DFT results

Formula & System & Method & Remark & Result \\
\hline
aqueous H2O2 oxidation, with HCl participating, of the Ge–Si bond in a cluster mimicking SiGe (GeH(OH)2-SiH3) & 3 further explicit waters, etchant at 1 mol/L, its parts already together, multistep oxidation & PBE0-D3(BJ)/SMD//B3LYP-D4 & this method missed its lab check; no saddle was found, so a constrained structure stands in for it & Gibbs energy of the second transition state relative to the separated reactants (Ge-Si breaks, 25 °C) 68.3 kJ/mol \\
aqueous cleavage of the Ge-Ge bond of Ge(OGeH3)2(GeH3)-GeH3 (a cluster model of germanium under its native oxide) by HF & 3 further explicit waters, etchant at 1 mol/L, associative path & r²SCAN-D4/SMD//B3LYP-D4 & this method missed its lab check; no saddle was found, so a constrained structure stands in for it & Gibbs energy of the second transition state relative to the separated reactants (Ge-Ge breaks, 25 °C) 121.4 kJ/mol \\
the aqueous cleavage of the Ge-N bond of GeF3-NH2 (a cluster model of the oxidised surface of a nitride of Ge) by OH⁻ & 3 further explicit waters, etchant at 1 mol/L, associative path & ωB97M-V/C-PCM//B3LYP-D4 & this method missed its lab check; in ωB97M-V/SMD it lies below a neighboring minimum, so is no barrier from that side & Gibbs energy of the second transition state relative to the separated reactants (Ge-O forms, 25 °C) -79.0 kJ/mol \\
the aqueous oxidation of the Si-C bond of Si(OH)2F-CH2SiH3 (a cluster model of SiC or SiCO) by H2O2 & 3 further explicit waters, etchant at 1 mol/L, multistep oxidation & ωB97M-V/SMD//B3LYP-D4 & this method missed its lab check; probably too high, as this functional overestimates saddles with a long O-O bond & Gibbs energy of the second transition state relative to the separated reactants (C-O forms, Si-C breaks, O-O breaks and H transfer, 25 °C) 143.9 kJ/mol \\
the aqueous cleavage of the Al-Sb bond of Al(OH)2(H2O)-SbH2 (a cluster model of AlSb) by water & 3 further explicit waters, in pure water, hydrolysis & r²SCAN-D4/SMD//B3LYP-D4 & this method missed its lab check; includes the metal's uptake of water; the metal may hold too few waters & Gibbs energy of the second transition state relative to the separated reactants (H transfer, 25 °C) -19.1 kJ/mol \\
cleavage of the ring Si-Si bond SiH2-SiH2 of SiH2(SiH2)5 by aqueous F⁻ (amorphous silicon cluster model) & 3 further explicit waters, etchant at 1 mol/L, associative path & r²SCAN-D4/SMD//B3LYP-D4 & this method missed its lab check; no saddle was found, so a constrained structure stands in for it & Gibbs energy of the second transition state relative to the separated reactants (Si-Si breaks, 25 °C) 96.4 kJ/mol; Gibbs energy of the third transition state relative to the separated reactants (Si-O forms, 25 °C) 92.5 kJ/mol \\
the aqueous cleavage of the Si-Sn bond of SiH2(OH)-SnH3 (a cluster model of SiGeSn) by F⁻ & 3 further explicit waters, etchant at 1 mol/L, associative path & r²SCAN-D4/SMD//B3LYP-D4 & this method missed its lab check; no saddle was found, so a constrained structure stands in for it; in ωB97M-V/SMD it lies below a neighboring minimum, so is no barrier from that side & Gibbs energy of the second transition state relative to the separated reactants (Si-Sn breaks, 25 °C) 26.6 kJ/mol \\
oxidation of the Cd–Te bond in the CdTe cluster model Cd(OH)(H2O)2-TeH by Br2 in aqueous solution & 3 further explicit waters, etchant at 1 mol/L, multistep oxidation & r²SCAN-D4/SMD//B3LYP-D4 & this method missed its lab check; no saddle was found, so a constrained structure stands in for it; in ωB97M-V/SMD it lies below a neighboring minimum, so is no barrier from that side; a structure keeps a stray imaginary mode; includes the metal's uptake of water; the metal may hold too few waters & Gibbs energy of the second transition state relative to the separated reactants (Br-Br breaks, 25 °C) -94.7 kJ/mol \\
low-k organosilicate cluster model Si(CH3)2O(SiH2O)3 (ring), Si-O bond of Si(CH3)2-O, aqueous cleavage by HF2⁻ & 3 further explicit waters, etchant at 1 mol/L, associative path & ωB97M-V/SMD//B3LYP-D4 & this method missed its lab check; in ωB97M-V/SMD it lies below a neighboring minimum, so is no barrier from that side & Gibbs energy of the second transition state relative to the separated reactants (Si-O breaks and H transfer, 25 °C) 65.5 kJ/mol \\
aq. HO2⁻ oxidation of GeH2F-SiH3 (Ge-Si bond, cluster model for SiGe) & 3 further explicit waters, etchant at 1 mol/L, multistep oxidation & ωB97M-V/C-PCM//B3LYP-D4 & this method missed its lab check; the vibrations don't confirm a saddle & Gibbs energy of the second transition state relative to the separated reactants (Si-O forms and Ge-O breaks, 25 °C) 10.5 kJ/mol \\
HF-induced Sn–N bond rupture in the oxidized tin nitride surface model SnF3-NHSn(OH)3 under aqueous conditions & 3 further explicit waters, etchant at 1 mol/L, a path on which the metal first binds the new group & LC-ωPBE-D3(BJ)/SMD//B3LYP-D4 & this method missed its lab check; no saddle was found, so a constrained structure stands in for it; includes the metal's uptake of water; the metal may hold too few waters; forms with a further bridge, which can be much lower, were left out & Gibbs energy of the second transition state relative to the separated reactants (Sn-N breaks, 25 °C) -89.4 kJ/mol \\
the aqueous cleavage of the Si-N bond of SiF3-NHSiF3 (a cluster model of silicon nitride) by HF2⁻ & 3 further explicit waters, etchant at 1 mol/L, associative path & ωB97M-V/C-PCM//B3LYP-D4 & this method missed its lab check; in ωB97M-V/SMD it lies below a neighboring minimum, so is no barrier from that side & Gibbs energy of the second transition state relative to the separated reactants (2 H transfers, 25 °C) -20.9 kJ/mol \\
cleavage of the Ge-H bond of GeH2(SiH3)-H (a cluster model of SiGe) by OH⁻ with N(CH3)4⁺ in aqueous solution & 3 further explicit waters, etchant at 1 mol/L, its parts already together, direct path with no adduct & LC-ωPBE-D3(BJ)/SMD//B3LYP-D4 & this method missed its lab check; in ωB97M-V/SMD it lies below a neighboring minimum, so is no barrier from that side & Gibbs energy of the second transition state relative to the separated reactants (H transfer, 25 °C) 107.6 kJ/mol \\
rupture of the Si–N linkage of Si(CH3)2(NH2)-NHSiH3 (a molecular model of SiCN) on attack by HF together with HCl in water & 3 further explicit waters, etchant at 1 mol/L, its parts already together, associative path & ωB97M-V/SMD//B3LYP-D4 & this method missed its lab check; in ωB97M-V/SMD it lies below a neighboring minimum, so is no barrier from that side & Gibbs energy of the second transition state relative to the separated reactants (H transfer, 25 °C) -42.8 kJ/mol \\